{"compound": "CoGeSi", "space_group": "P2₁/m, no. 11", "method": "DFT-HSE06", "average DOS within approximately ±0.2 eV of the Fermi level [states/eV per atom]": 0.213}
{"compound": "Mg3Cd3Se5Te", "space_group": "P3m1", "system": "-2.4% uniaxial strain along [0001]", "method": "DFT-PBEsol", "atomic volume [A^3/atom]": 28}
{"compound": "Sb₂S₂Se", "space_group": "R3̄m, no. 166", "method": "rev-vdW-DF2", "G_H [GPa]": 25.12, "VRH-averaged elastic modulus E [GPa]": 62.20, "elastic stiffness c11 [GPa]": 92.13, "elastic stiffness c12 [GPa]": 28.74, "elastic stiffness c13 [GPa]": 23.89}
{"compound": "ScPdCoIn", "space_group": "F4̄3m, no. 216", "method": "DFT-r2SCAN", "remark": "without LO-TO splitting", "top zone-centre optical mode [cm-1]": 236}
{"compound": "Ru₃Sb₂", "space_group": "P3̄m1, no. 164", "method": "DFT-HSE06", "atomic volume [A^3/atom]": 17}
{"compound": "Hf₂Ti₂CN₃", "space_group": "Pmm2, no. 25", "method": "DFT-r2SCAN", "atomic volume [A^3/atom]": 11}
{"compound": "InAl2NAs2", "space_group": "Cm", "method": "r2SCAN-L", "calculated E_gap [eV]": 0.0}
{"compound": "ordered In₀.₇₅Ga₀.₂₅P₀.₇₅As₀.₂₅", "space_group": "Amm2, no. 38", "system": "(001) biaxial strain, ε = +2%", "method": "DFT-HSE06", "atomic volume [A^3/atom]": 25}
{"compound": "CsBrF₂", "space_group": "Pnnm, no. 58", "system": "P = 2 GPa", "method": "HSE06+BSE", "lowest direct exciton binding energy [eV]": 3.423, "first bright exciton energy E_X [eV]": 3.640}
{"compound": "Mg2STe", "space_group": "I-42d", "method": "TPSS", "atomic volume [A^3/atom]": 28}
{"compound": "Sc₄AsP₂Te", "space_group": "Cmmm, no. 65", "method": "MS0", "average DOS within approximately ±0.2 eV of the Fermi level [states/eV per atom]": 0.244}
{"compound": "LaSb2O4Cl", "space_group": "P4/mmm", "method": "PET-OMat-S+D3(BJ) (machine-learned potential)", "elastic stiffness c44 [GPa]": 10.37, "ν (Hill average)": 0.315, "longitudinal wave speed c_L in a polycrystal [km s⁻¹]": 4.310, "polycrystalline transverse sound velocity [km s⁻¹]": 2.242, "Debye temperature from elastic wave velocities [K]": 293.4}
{"compound": "ordered Ge₀.₅SiSn₀.₅PbC₂", "space_group": "P1, no. 1", "system": "uniaxial strain ε = -1% along [001]", "method": "PET-MAD-S 1.6 (machine-learned potential)", "remark": "without LO-TO splitting", "top zone-centre optical mode [cm-1]": 737}
{"compound": "CaMgLi", "space_group": "I4mm, no. 107", "method": "DFT-HSE06", "minimum optical phonon frequency ω_min at the Γ point (imaginary modes negative) [cm-1]": 150.7}
{"compound": "In3GaAl2Sb6", "space_group": "Pmm2", "method": "DFT-r2SCAN", "remark": "without LO-TO splitting", "top zone-centre optical mode [cm-1]": 306}
{"compound": "Cs₂CaMgAs₂", "space_group": "P4̄m2, no. 115", "method": "DFT-r2SCAN", "atomic volume [A^3/atom]": 34}
{"compound": "Ca₃AlN₃", "space_group": "P4/mmm, no. 123", "system": "uniaxial strain ε = +1% along [001]", "method": "DFT-PBEsol", "average DOS within approximately ±0.2 eV of the Fermi level [states/eV per atom]": 0.375, "energy relative to the unstrained structure [meV per atom]": 0.589, "σ (uniaxial, tension positive) [GPa]": 1.158}
{"compound": "CaHfN2", "space_group": "I-42d", "method": "DFT-PBEsol", "formation enthalpy [eV per atom]": -1.5}
{"compound": "BaP", "space_group": "P6̄m2, no. 187", "system": "in the unit cell of CaP", "method": "LAK", "average DOS within approximately ±0.2 eV of the Fermi level [states/eV per atom]": 0.186, "mean Fermi speed [10⁵ m/s]": 2.226}
{"compound": "AsOF", "space_group": "Pna21", "method": "PET-OMat-S+D3(BJ) (machine-learned potential)", "remark": "doubtful: it relaxed to a cell whose proportions differ from the given one's by over 8%; without LO-TO splitting", "top zone-centre optical mode [cm-1]": 762}
{"compound": "SiF₄", "space_group": "I4̄3m, no. 217", "system": "P = 2 GPa", "method": "HSE06+D3", "calculated minimum direct band gap [eV]": 11.14}
{"compound": "GdIr2Si2", "space_group": "I4/mmm", "system": "+1% biaxial strain in the (001) plane", "method": "DFT-PBEsol", "net magnetization [Bohr magnetons per atom]": 0.0}
{"compound": "Ru2PtAl3", "space_group": "Cmmm", "method": "HISS+SOC", "average DOS within approximately ±0.2 eV of the Fermi level [states/eV per atom]": 0.151}
{"compound": "ordered GaP₀.₂₅As₀.₅Sb₀.₂₅", "space_group": "I4̄, no. 82", "method": "WC", "formation enthalpy [eV per atom]": -0.3}
{"compound": "MgCdIn", "space_group": "F-43m", "method": "PET-OMat-S (machine-learned potential)", "atomic volume [A^3/atom]": 26}
{"compound": "ordered Ba₀.₇₅Ca₀.₂₅", "space_group": "Fm3̄m, no. 225", "system": "in the unit cell of Ba₃Sr", "method": "DFT-HSE06", "remark": "doubtful", "mean Fermi speed [10⁵ m/s]": 2.641}
{"compound": "MgTlCl₃", "space_group": "Pm3̄m, no. 221", "method": "DFT-PBEsol", "minimum optical phonon frequency ω_min at the Γ point (imaginary modes negative) [cm-1]": 16.97}
{"compound": "Zr3S2Se4", "space_group": "P-3m1", "system": "+2% biaxial strain in the (0001) plane", "method": "GFN1-xTB (tight binding)", "remark": "doubtful: it relaxed to a cell whose proportions differ from the given one's by over 8%", "atomic volume [A^3/atom]": 24}
{"compound": "Fr5HF4", "space_group": "I4/m", "method": "PET-MAD-S 1.6 (machine-learned potential)", "minimum optical phonon frequency ω_min at the Γ point (imaginary modes negative) [cm-1]": 25.67}
{"compound": "LiAg2Ga3O6", "space_group": "C2/m", "method": "DFT-r2SCAN", "harmonic mean of the directional hole effective masses [m_0]": 1.436, "G_H [GPa]": 42.89, "VRH-averaged elastic modulus E [GPa]": 117.2, "maximum zone-centre phonon frequency ω_max of the modelled cell [cm-1]": 690.1, "ν (Hill average)": 0.367, "longitudinal wave speed c_L in a polycrystal [km s⁻¹]": 5.697}
{"compound": "Sc₃ZnGa₂", "space_group": "P4/mmm, no. 123", "method": "PET-OMAD-S (machine-learned potential)", "atomic volume [A^3/atom]": 18}
{"compound": "Pd₂Si", "space_group": "P4/nmm, no. 129", "method": "DFT-PBEsol", "basal-plane ρλ [10⁻¹⁶ Ω m²]": 27.71, "ρ_0λ along c [10⁻¹⁶ Ω m²]": 37.58, "ν (Hill average)": 0.358, "longitudinal wave speed c_L in a polycrystal [km s⁻¹]": 5.379, "polycrystalline transverse sound velocity [km s⁻¹]": 2.529, "Debye temperature from elastic wave velocities [K]": 349.0, "experiment": "Pd2Si (P-62m): Debye temperature = 337 K (calorimetric, low-temperature specific heat)"}